Formula	Space group	Case	Theory	Remark	Activation energy for calcium migration by the vacancy mechanism along the most favourable path, calculated with HSE06 [eV]
CaNiMnO4	Pmc21	ion: Ca, by: vacancy, directions: 1	a search for hops corrected in HSE06 (with a learned potential, which alone relaxed some or all structures)	here with no correction for the supercell's size	0.64